Calculated properties

HISS predicts that BaMg₆Zn₄ [P6̄m2] has a DOS near EF (about ±0.4 eV) of 0.339 states/eV per atom.

hybrid DFT (HSE06) predicts that TaNb₅As₂P₄ [Cm] has a DOS near EF (about ±0.4 eV) of 0.150 states/eV per atom.

PET-OMat-S (machine-learned potential) gives YHfPt₄Ga₂ [P6̄m2] a volume per atom of 18.2 A^3/atom.

hybrid DFT (HSE06) gives the (112̄0) facet of InB₂P₂As [P3m1] (3.5 Å film) a calculated bandgap of 1.98 eV.

DFT (LDA) gives FeIrMnAl [F4̄3m] a net magnetic moment μ of 0.68 μ_B/atom.

PET-OMAD-S (machine-learned potential) gives Pb₄SnSe₃TeS [Pm] a formation enthalpy of -0.46 eV/atom.

DFT-PBEsol predicts that YLuCu₄O₈ [I4̄] has a volume per atom of 10.6 A^3/atom.

DFT (r2SCAN) predicts that NbW₃Mo₂ [P4/mmm] has a formation enthalpy of -0.06 eV/atom.

DFT (LDA) predicts that Y₅PtZn₄ [P4/mmm] has a DOS near EF (about ±0.2 eV) of 0.873 states/eV per atom.

GFN1-xTB (tight binding) predicts that a tin dopant on a germanium site (site 2 of 5) in Ge₅Si [P2₁] (1 in 20) has a calculated gap between the highest occupied and lowest unoccupied levels of 0.056 eV.

DFT (LDA) gives MoCoGa [F4̄3m] a calculated gap between the highest occupied and lowest unoccupied levels of 0.000 eV.

HLE17 predicts that CsSnTe₂S [P1̄] has a calculated largest energy gap near the Fermi level of 0.744 eV and a calculated gap between the highest occupied and lowest unoccupied levels of 0.744 eV.

DFT-PBEsol predicts that FeRhCu₂ [I4̄m2] has a DOS near EF (about ±0.2 eV) of 0.651 states/eV per atom, an average electron speed at the Fermi level of 3.034 10⁵ m/s, a spin polarization near EF of -30.94 %, a GH of 73.06 GPa, an E_VRH of 194.9 GPa and an elastic constant C11 of 243.3 GPa.

DFT-PBEsol predicts that HfMnAu₄ [P4/mmm] has a net magnetic moment μ of 0.66 μ_B/atom.

DFT (r2SCAN) predicts that the (0 1 0) facet of Ti₂Nb₂CN₃ [C2/m] (7.6 Å film) has an electron work function of 3.23 eV.

PET-OMat-S (machine-learned potential) gives the (101̄0) facet of MoNi₂ [P6/mmm] (10.5 Å film) a γ_surf of 2.51 J/m2.